Simulation summary

crystal	symmetry	case	theory	remark	result
RbSn2Cl5	I4/mcm	-	DFT (PBEsol)	-	energy of formation -1.3 eV per atom
N3 Ti1 Zr2	P-62c, hexagonal	-	DFT (r2SCAN)	-	energy of formation -1.6 eV per atom
As4 Pd1 Pt1	P2_1/c, monoclinic	-	PET-OMAD-S (machine-learned potential)	-	volume 18 Å³ per atom
Ag2 Cd1 Se4 Sn1	Pm, monoclinic	In_Cd, 1/4 substitution	DFT (r2SCAN)	-	lattice constant a 7.024 Å; lattice constant b 4.319 Å; lattice constant c 7.485 Å; mean distance from the doped site to its 4 nearest neighbours 2.610 Å; change in volume per atom 0.393 %
Al2 As7 Ga5	Imm2, orthorhombic	Si_Ga (site 3 of 3), 1/10 substitution	DFT (PBEsol)	doubtful	substitution energy 1.3 eV
I4 In2 Sr1(100) slab	C2/m, monoclinic	12.2 Å slab	DFT (PBEsol)	-	surface energy 0.1 J/m²
Cu3Au-type VPt3	-	Cr_V, 1/8 substitution	MACE-MPA-0 (machine-learned potential)	-	substitution energy 0.4 eV
Cu4 Ni1 Rh1(110) slab	P4/mmm, tetragonal	7.3 Å slab	DFT (PBEsol)	-	surface energy 2.1 J/m²
Al5 Ga1 Ni6	Cmmm, orthorhombic	-	DFT (PBEsol)	without LO-TO splitting	top optical phonon 371 cm⁻¹
TiV5	C2/m	(110) surface, 7.3 Å film	DFT (PBEsol)	-	work function 3.9 eV
monoclinic Na3ScF6	-	-	hybrid DFT (HSE06)	-	energy of formation -3.4 eV per atom
Ge5 Si2 Sn1	P3m1, trigonal	As_Si (site 3 of 4), 6.25% As doping	hybrid DFT (HSE06)	-	density of states within about 0.4 eV of the Fermi level 0.090 states/eV per atom
F1 Lu1 S1(11-20) slab	R-3m, rhombohedral	3.9 Å slab	PET-OMat-S (machine-learned potential)	-	surface energy 0.4 J/m²
Ba2 Mn1 O2 S4 U1	I4/mmm, tetragonal	-	hybrid DFT (HSE06)	-	calculated band gap 1.6 eV
Pb1 S1 Se2 Sn2(110) slab	I4/mmm, tetragonal	8.9 Å slab	DFT (r2SCAN)	-	electron affinity 3.6 eV
Ba1 P3 Pt2	P2_1/c, monoclinic	Ir_Pt (site 1 of 3), 1/8 substitution	DFT (r2SCAN)	-	substitution energy 0.8 eV